Calculated properties

At the DFT-PBEsol level, Cd4SrSe2S3 (Immm, orthorhombic) shows a θD from elastic constants of 272.6 K. At the DFT-PBEsol level, Ba4PIBr4 (Cm) shows a θD from elastic constants of 146.0 K. According to DFT-PBEsol, yttrium vanadate (P2/c, monoclinic) (remark: doubtful: it relaxed to a cell whose proportions differ from the given one's by over 8%) has a θD from elastic constants of 503.6 K. According to DFT-HSE06, CuRh4 (I4/m, tetragonal) has a θD from elastic constants of 456.5 K. At the DFT-PBEsol level, ordered In0.75Ga0.25As0.75Sb0.25 (Pm, monoclinic) shows a θD from elastic constants of 235.6 K. At the DFT-PBEsol level, In2YKI3Cl3 (P1, triclinic) shows a θD from elastic constants of 104.2 K. At the DFT-PBEsol level, SrCa2As2 (P-3m1) shows a θD from elastic constants of 264.4 K. According to DFT-PBEsol, Sn5Se7 (C2/m, monoclinic) has a θD from elastic constants of 190.1 K. At the DFT-PBEsol level, AlNiCuHf (F-43m, cubic) shows a θD from elastic constants of 331.2 K. At the DFT-PBEsol level, AgTaTiC (R3m, rhombohedral) shows a θD from elastic constants of 339.1 K. At the PET-OMat-S (machine-learned potential) level, B2Al2NAs3 (C2, monoclinic) shows a θD from elastic constants of 564.9 K. At the DFT-PBEsol level, Sr2SbH (P4/nmm, tetragonal) shows a θD from elastic constants of 272.8 K. According to DFT-PBEsol, Ga4AlSb4As (I-4m2) has a θD from elastic constants of 269.1 K. According to DFT-PBEsol, Ag2MgSiTe4 (I-42m, tetragonal) has a θD from elastic constants of 173.7 K. According to DFT-PBEsol, NbHf2Sb (P4/mmm, tetragonal) has a θD from elastic constants of 303.7 K. At the DFT-PBEsol level, CuPt2Y (P4/mmm, tetragonal) shows a θD from elastic constants of 289.7 K. At the HISS+SOC level, Ag2SrS2 (P-3m1, trigonal) shows a θD from elastic constants of 270.3 K. At the DFT-r2SCAN level, Mo2VNb (P4/mmm, tetragonal) shows a θD from elastic constants of 379.4 K. According to DFT-PBEsol, InAu2Ni (P4/mmm, tetragonal) has a θD from elastic constants of 203.8 K. At the DFT-PBEsol level, GaNiSc (P63/mmc, hexagonal) shows a θD from elastic constants of 402.7 K. At the DFT-r2SCAN level, Pd5Mo (Cmmm, orthorhombic) shows a θD from elastic constants of 359.5 K. At the DFT-PBEsol level, Ti2ZnAl (P4/mmm) shows a θD from elastic constants of 468.8 K. At the DFT-PBEsol level, ordered Mg0.6Zn0.4Se (I-4m2, tetragonal) shows a θD from elastic constants of 249.5 K. According to SevenNet-0 (machine-learned potential), BiSr2SbO6 (R-3, rhombohedral) has a θD from elastic constants of 353.4 K.